GGA-PBEsol run on Cs6Au2IBr3 (C2) finished: isotropic shear modulus μ (Hill approximation) = 5.07 GPa, Hill-averaged Young's modulus = 13.18 GPa, largest normal-mode wavenumber at the simulation cell's Brillouin-zone center = 85.83 cm^-1, energy relative to the composition-weighted average of Cs3AuI2 and Cs3AuBr2 in their Immm forms = 2.263 meV per atom, Poisson's ratio from the Hill-averaged bulk and shear moduli = 0.300, longitudinal wave velocity of the polycrystalline aggregate = 1.981 km s⁻¹
PBE0+SOC run on rhombohedral ZnCd4Se2Te3 (R3m, #160) finished: calculated E_g^dir = 1.418 eV
r²SCAN run on tetragonal GaCd2AuO4 (I-42m, #121) finished: mass density = 7.718 g/cm3, avg. NN distance r_NN = 2.001 Å, lattice parameter along the a axis = 5.163 Å, unit cell dimension c = 8.969 Å, ⟨d⟩ from the Au site to its 4 NNs = 2.388 Å
HSE06 run on chalcopyrite copper aluminum ditelluride, +1.5% equibiaxial strain in (100) finished: wavenumber of the lowest-lying optical phonon at the Brillouin zone centre (negative if imaginary) = 59.46 cm^-1